| crystal | method | remark | result |
|---|---|---|---|
| single Sn adatom at a square-microfacet (A-type) step on the Cu(111) surface | r2SCAN+rVV10 | this method missed its lab check on barriers | upper-terrace diffusion barrier (hopping) 0.041 eV; Ed for hopping along the lower side of the step edge 0.237 eV; step-edge crossing barrier for a downward hop, referenced to the adatom at the upper edge 0.522 eV; step-edge (Ehrlich–Schwoebel) barrier for interlayer hopping, descent saddle minus terrace saddle 0.448 eV; step-descent barrier by exchange, from the upper step edge 0.224 eV; ES barrier for descent by exchange, E_saddle(step) − E_saddle(terrace) 0.150 eV |
| a single Zn adatom at a B step (with a triangular microfacet) of Ag(111) | DFT (PBEsol) | the same calculation in r2SCAN+rVV10 missed its lab check on barriers | upper-terrace diffusion barrier (hopping) 0.070 eV; Ed for hopping along the lower side of the step edge 0.259 eV; step-edge crossing barrier for a downward hop, referenced to the adatom at the upper edge 0.193 eV; step-edge (Ehrlich–Schwoebel) barrier for interlayer hopping, descent saddle minus terrace saddle 0.126 eV; step-descent barrier by exchange, from the upper step edge 0.136 eV; ES barrier for descent by exchange, E_saddle(step) − E_saddle(terrace) 0.068 eV |
| Zr adatom at a close-packed Ir(100) step | DFT (PBEsol) | the same calculation in r2SCAN+rVV10 missed its lab check on barriers | upper-terrace diffusion barrier (hopping) 1.028 eV; Ed for hopping along the lower side of the step edge 0.678 eV; step-edge crossing barrier for a downward hop, referenced to the adatom at the upper edge 1.791 eV; step-edge (Ehrlich–Schwoebel) barrier for interlayer hopping, descent saddle minus terrace saddle 0.923 eV; step-descent barrier by exchange, from the upper step edge 1.606 eV; ES barrier for descent by exchange, E_saddle(step) − E_saddle(terrace) 0.738 eV |
| Zn adatom at a close-packed W(110) step | RPBE | the same calculation in r2SCAN+rVV10 missed its lab check on barriers | upper-terrace diffusion barrier (hopping) 0.222 eV; Ed for hopping along the lower side of the step edge 0.283 eV; step-edge crossing barrier for a downward hop, referenced to the adatom at the upper edge 0.295 eV; step-edge (Ehrlich–Schwoebel) barrier for interlayer hopping, descent saddle minus terrace saddle 0.094 eV |